Calculations on CdSnS (P21/m, no. 11) with LDA yield a DOS near E_F (about ±0.2 eV) of 0.272 states/eV per atom.

Calculations on BaRh2Sn (P63/mmc) (-3% biaxial strain in the (10-10) plane, other dimensions held) with r²SCAN+SOC (remark: doubtful) yield a DOS near E_F (about ±0.2 eV) of 0.498 states/eV per atom.

Calculations on V2IrRh (Cmmm, no. 65) (shear strain of +3.6% between the [100] and [001] directions) with HISS yield a DOS near E_F (about ±0.2 eV) of 0.158 states/eV per atom.

Calculations on WFe3Si2 (P4/mmm, no. 123) (under 6 GPa) with r2SCAN yield a DOS near E_F (about ±0.2 eV) of 0.390 states/eV per atom.